First-principles data

## monoclinic Cu4NaO12Te2Tl3 [C2/m], at 300 K
r²SCAN results
median free path (heat carriers): 1.2 nm
median speed (heat carriers): 1.3 km/s
median lifetime (heat carriers): 0.94 ps

## cubic B6Co21Sn2 [Fm-3m], at 600 K
r²SCAN results
median free path (heat carriers): 12 nm
median speed (heat carriers): 2.9 km/s
median lifetime (heat carriers): 4.1 ps

## Yb2Sn2O7 [Fd-3m], at 300 K
r²SCAN results
median free path (heat carriers): 97 nm
median speed (heat carriers): 3.3 km/s
median lifetime (heat carriers): 18 ps

## tetragonal FeGa2Se4 [P-42m], at 300 K
r²SCAN results
median free path (heat carriers): 100 nm
median speed (heat carriers): 2.1 km/s
median lifetime (heat carriers): 46 ps